DFT results

crystal & symmetry & method & remark & net magnetization [μB/atom] \\
\hline
NaCl·H2O & Pmma, #51 & r²SCAN+rVV10 & - & 0.0 \\
FrRaCrF5 & Pmmm, #47 & r²SCAN+U+rVV10 & - & 0.0 \\
AgTiO3 & Pbcm, #57 & r2SCAN & the magnetic order is undecided & 0.0 \\
CdCrF5 & Immm, #71 & r²SCAN+U & - & 0.0 \\
Hf2NbRe3 & Ama2, #40 & r2SCAN & - & 0.0 \\
AgBrCl4 & Pccm, #49 & PBE & - & 0.0 \\
Ca2NpN2 & P6_3/mmc, #194 & r2SCAN & the magnetic order is undecided & 0.7 \\
RbPbSb & Imm2, #44 & HSEsol & - & 0.0 \\
Au2InAlSe4 & I222, #23 & r²SCAN+rVV10 & - & 0.0 \\
Li5Fe3O8 & P2/m, #10 & PBE+U & - & 0.0 \\
Hf3Fe4Si4 & Immm, #71 & PBE & - & 0.0 \\
Cd2Ti4N3 & P-3m1, #164 & r2SCAN & - & 0.0 \\
CsAg3Se2 & C2/m, #12 & r²SCAN+rVV10 & - & 0.0 \\
CsSn2Br5 & I4/mcm, #140 & r²SCAN+rVV10 & - & 0.0 \\
ordered CrBr0.5Cl1.5 & Pm, #6 & r²SCAN+rVV10 & - & 0.0 \\
Na2TeBr6 & P-31m, #162 & r²SCAN+rVV10 & - & 0.0 \\
NaTaTeO6 & P2_1, #4 & r2SCAN & - & 0.0 \\
CsKLiAlF6 & F-43m, #216 & r2SCAN & - & 0.0 \\
CoMoCl6 & P1, #1 & r²SCAN+U+rVV10 & the magnetic order is undecided & 0.1 \\
Mn2Ta2O9 & P1 & r2SCAN & the magnetic order is undecided & 0.5 \\
Cs2SiF6 & Fm-3m, #225 & HSE06 & - & 0.0 \\
Co9S8 & Fm-3m, #225 & r2SCAN & the magnetic order is undecided & 0.0 \\
CuMg2Ni3O6 & Cm & r2SCAN & the magnetic order is undecided & 0.1 \\
CaRhAs & P2_13, #198 & r2SCAN & - & 0.0 \\